Q: What does HSE06 give for a Ge dangling bond (backed by three Si) with added F near the interface of SiO2 on relaxed Si0.75Ge0.25(001) (0.6 Å into the Si0.75Ge0.25 from interface 2) (remark: one site in one model; shallow levels aren't counted; a lower structure may be missing)?
A: The charge state with the lowest formation energy at every Fermi level in the Si0.75Ge0.25 gap is 0.00 e.

Task: estimate the r2SCAN-D4/SMD//B3LYP-D4 result for Sn-O bond breaking by H2O in the water-solvated Sn(OH)F2-OSn(OH)3 cluster model of SnO2 (3 further explicit waters, in pure water, hydrolysis) (remark: this method missed its lab check; the change with temperature is unreliable; the metal has fewer neighbors than in many solids, so may react far more easily than its film; the metal may hold too few waters; ωB97M-V's barriers on metals are below measured ones; forms with a further bridge, which can be much lower, were left out).
Answer: log10 k (Eyring, per bond, k in s⁻¹, 80 °C, pure water) 4.9 and log10 k (Eyring, per bond, k in s⁻¹, 160 °C, pure water) 6.4